Computed values

gas-phase reaction SnMe3(iPr) → SnHMe3 + propene / PBE0-D3(BJ) / size of the imaginary frequency along the reaction coordinate at the transition state 881 cm^-1 / internuclear distance of the partially broken C-H bond in the activated complex 1.771 angstrom / internuclear distance of the partially broken Sn-C bond in the activated complex 2.490 angstrom / Sn···H separation in the TS structure for the nascent bond 1.965 angstrom
gas-phase reaction SiMe3(OEt) + HF → SiMe2F(OEt) + CH4 / PBE0-D3(BJ) / size of the imaginary frequency along the reaction coordinate at the transition state 828 cm^-1 / internuclear distance of the partially broken F-H bond in the activated complex 1.231 angstrom / internuclear distance of the partially broken Si-C bond in the activated complex 2.159 angstrom / C···H separation in the TS structure for the nascent bond 1.294 angstrom / Si···F separation in the TS structure for the nascent bond 2.046 angstrom
gas-phase reaction Ge(NEt2)4 + H2O → Ge(NEt2)3(OH) + HNEt2 / PBE0-D3(BJ) / size of the imaginary frequency along the reaction coordinate at the transition state 387 cm^-1 / internuclear distance of the partially broken O-H bond in the activated complex 1.344 angstrom / internuclear distance of the partially broken Ge-N bond in the activated complex 2.011 angstrom / N···H separation in the TS structure for the nascent bond 1.146 angstrom / Ge···O separation in the TS structure for the nascent bond 2.294 angstrom
the gas-phase reaction AlH2(dmap) → AlH(CH3N(CH3)CH2CH(CH2)O) + H2, dmap: 1-dimethylamino-2-propoxide / PBE0-D3(BJ) / imaginary-mode wavenumber at the first-order saddle point, sign dropped 1279 cm^-1 / carbon-hydrogen distance in the activated complex (bond being broken) 1.563 angstrom / aluminum-hydrogen distance in the activated complex (bond being broken) 1.86 angstrom / H–H distance of the newly forming bond in the transition structure 1.019 angstrom
gas-phase reaction P(NiPr2)3 → PH(NiPr2)2 + iPrN=CMe2 / PBE0-D3(BJ) / size of the imaginary frequency along the reaction coordinate at the transition state 832 cm^-1 / internuclear distance of the partially broken C-H bond in the activated complex 1.237 angstrom / internuclear distance of the partially broken P-N bond in the activated complex 2.322 angstrom / P···H separation in the TS structure for the nascent bond 1.798 angstrom
the gas-phase reaction HfCp2Cl2 + NH3 → HfCpCl2(NH2) + CpH / PBE0-D3(BJ) / size of the imaginary frequency along the reaction coordinate at the transition state 862 cm^-1 / internuclear distance of the partially broken N-H bond in the activated complex 1.511 angstrom / internuclear distance of the partially broken Hf-C bond in the activated complex 3.800 angstrom / C···H separation in the TS structure for the nascent bond 1.275 angstrom / Hf···N separation in the TS structure for the nascent bond 2.128 angstrom
gas-phase reaction Sb(NMe2)3 + HF → SbF(NMe2)2 + HNMe2 / PBE0-D3(BJ) / size of the imaginary frequency along the reaction coordinate at the transition state 275 cm^-1 / internuclear distance of the partially broken F-H bond in the activated complex 1.200 angstrom / internuclear distance of the partially broken Sb-N bond in the activated complex 2.174 angstrom / N···H separation in the TS structure for the nascent bond 1.206 angstrom / Sb···F separation in the TS structure for the nascent bond 2.708 angstrom
the gas-phase reaction GeH3(vinyl) → GeH4 + C2H2 / PBE0-D3(BJ) / size of the imaginary frequency along the reaction coordinate at the transition state 675 cm^-1 / internuclear distance of the partially broken C-H bond in the activated complex 1.276 angstrom / internuclear distance of the partially broken Ge-C bond in the activated complex 2.964 angstrom / Ge···H separation in the TS structure for the nascent bond 1.716 angstrom
gas-phase reaction TaCl4(NiPr2) → TaCl4(NHiPr) + propene / PBE0-D3(BJ) / size of the imaginary frequency along the reaction coordinate at the transition state 387 cm^-1 / internuclear distance of the partially broken C-H bond in the activated complex 1.153 angstrom / internuclear distance of the partially broken N-C bond in the activated complex 2.914 angstrom / N···H separation in the TS structure for the nascent bond 2.007 angstrom
gas-phase reaction Nb(OiPr)5 + NH3 → Nb(NH2)(OiPr)4 + iPrOH / PBE0-D3(BJ) / size of the imaginary frequency along the reaction coordinate at the transition state 872 cm^-1 / internuclear distance of the partially broken N-H bond in the activated complex 1.343 angstrom / internuclear distance of the partially broken Nb-O bond in the activated complex 2.274 angstrom / O···H separation in the TS structure for the nascent bond 1.158 angstrom / Nb···N separation in the TS structure for the nascent bond 2.217 angstrom
gas-phase reaction SiH3OH → SiHOH + H2 / PBE0-D3(BJ) / imaginary-mode wavenumber at the first-order saddle point, sign dropped 1221 cm^-1 / shortest Si-H distance in the transition state (breaking bond) 1.516 Å / longest Si-H distance in the transition state (breaking bond) 1.686 Å / H–H distance of the newly forming bond in the transition structure 1.193 angstrom
gas-phase reaction BiF3 + NH3 → BiF2(NH2) + HF / PBE0-D3(BJ) / size of the imaginary frequency along the reaction coordinate at the transition state 385 cm^-1 / internuclear distance of the partially broken N-H bond in the activated complex 1.310 angstrom / internuclear distance of the partially broken Bi-F bond in the activated complex 2.577 angstrom / F···H separation in the TS structure for the nascent bond 1.113 angstrom / Bi···N separation in the TS structure for the nascent bond 2.191 angstrom
gas-phase reaction TeH(OMe) → Te + MeOH / PBE0-D3(BJ) / size of the imaginary frequency along the reaction coordinate at the transition state 1481 cm^-1 / internuclear distance of the partially broken Te-H bond in the activated complex 1.754 angstrom / internuclear distance of the partially broken Te-O bond in the activated complex 2.140 angstrom / O···H separation in the TS structure for the nascent bond 1.393 angstrom
gas-phase reaction Mg(Me-amd)2 + H2O → Mg(OH)(Me-amd) + HMe-amd, Me-amd: N,N'-dimethylacetamidinato / PBE0-D3(BJ) / size of the imaginary frequency along the reaction coordinate at the transition state 76 cm^-1 / internuclear distance of the partially broken O-H bond in the activated complex 1.043 angstrom / internuclear distance of the partially broken Mg-N bond in the activated complex 2.509 angstrom / N···H separation in the TS structure for the nascent bond 1.557 angstrom / Mg···O separation in the TS structure for the nascent bond 2.055 angstrom
gas-phase reaction SiF(CH3)3 → Si(CH2)(CH3)2 + HF / PBE0-D3(BJ) / imaginary-mode wavenumber at the first-order saddle point, sign dropped 365 cm^-1 / carbon-hydrogen distance in the activated complex (bond being broken) 1.695 angstrom / silicon-fluorine distance in the activated complex (bond being broken) 2.303 angstrom / TS F···H distance (bond formation) 1.037 angstrom
gas-phase reaction Sb(OiPr)3 → Sb(OH)(OiPr)2 + propene / PBE0-D3(BJ) / size of the imaginary frequency along the reaction coordinate at the transition state 1672 cm^-1 / internuclear distance of the partially broken C-H bond in the activated complex 1.300 angstrom / internuclear distance of the partially broken O-C bond in the activated complex 2.071 angstrom / O···H separation in the TS structure for the nascent bond 1.358 angstrom
gas-phase reaction SiMeCl3 + NH3 → SiMeCl2(NH2) + HCl / PBE0-D3(BJ) / size of the imaginary frequency along the reaction coordinate at the transition state 152 cm^-1 / internuclear distance of the partially broken N-H bond in the activated complex 1.087 angstrom / internuclear distance of the partially broken Si-Cl bond in the activated complex 2.895 angstrom / Cl···H separation in the TS structure for the nascent bond 1.834 angstrom / Si···N separation in the TS structure for the nascent bond 1.847 angstrom
gas-phase reaction Al(NEtMe)3 → AlH(NEtMe)2 + MeN=CHMe / PBE0-D3(BJ) / size of the imaginary frequency along the reaction coordinate at the transition state 575 cm^-1 / internuclear distance of the partially broken C-H bond in the activated complex 1.736 angstrom / internuclear distance of the partially broken Al-N bond in the activated complex 1.960 angstrom / Al···H separation in the TS structure for the nascent bond 1.719 angstrom
gas-phase reaction SbH2(NEt2) → SbH3 + EtN=CHMe / PBE0-D3(BJ) / size of the imaginary frequency along the reaction coordinate at the transition state 826 cm^-1 / internuclear distance of the partially broken C-H bond in the activated complex 2.011 angstrom / internuclear distance of the partially broken Sb-N bond in the activated complex 2.173 angstrom / Sb···H separation in the TS structure for the nascent bond 2.101 angstrom
gas-phase reaction Hf(NMe2)4 + NH3 → Hf(NH2)(NMe2)3 + HNMe2 / PBE0-D3(BJ) / size of the imaginary frequency along the reaction coordinate at the transition state 1221 cm^-1 / internuclear distance of the partially broken N-H bond in the activated complex 1.278 angstrom / internuclear distance of the partially broken Hf-N bond in the activated complex 2.270 angstrom / N···H separation in the TS structure for the nascent bond 1.311 angstrom / Hf···N separation in the TS structure for the nascent bond 2.307 angstrom
gas-phase reaction RuCp(dmpd) + NH3 → RuCp(NH2) + Hdmpd, dmpd: 2,4-dimethylpentadienyl / PBE0-D3(BJ) / size of the imaginary frequency along the reaction coordinate at the transition state 952 cm^-1 / internuclear distance of the partially broken N-H bond in the activated complex 1.440 angstrom / internuclear distance of the partially broken Ru-C bond in the activated complex 3.460 angstrom / C···H separation in the TS structure for the nascent bond 1.274 angstrom / Ru···N separation in the TS structure for the nascent bond 2.067 angstrom
the gas-phase reaction GeMe3(O2CH) → GeHMe3 + CO2 / PBE0-D3(BJ) / size of the imaginary frequency along the reaction coordinate at the transition state 426 cm^-1 / internuclear distance of the partially broken C-H bond in the activated complex 1.271 angstrom / internuclear distance of the partially broken Ge-O bond in the activated complex 2.330 angstrom / Ge···H separation in the TS structure for the nascent bond 1.842 angstrom
gas-phase reaction SiHMe3 + NH3 → SiHMe2(NH2) + CH4 / PBE0-D3(BJ) / size of the imaginary frequency along the reaction coordinate at the transition state 982 cm^-1 / internuclear distance of the partially broken N-H bond in the activated complex 1.141 angstrom / internuclear distance of the partially broken Si-C bond in the activated complex 2.433 angstrom / C···H separation in the TS structure for the nascent bond 1.591 angstrom / Si···N separation in the TS structure for the nascent bond 1.890 angstrom
gas-phase reaction InH3 + H2S → InH2(SH) + H2 / PBE0-D3(BJ) / size of the imaginary frequency along the reaction coordinate at the transition state 1133 cm^-1 / internuclear distance of the partially broken S-H bond in the activated complex 1.629 angstrom / internuclear distance of the partially broken In-H bond in the activated complex 1.918 angstrom / R(H-H) at the transition state, bond formation 1.111 angstrom / In···S separation in the TS structure for the nascent bond 2.687 angstrom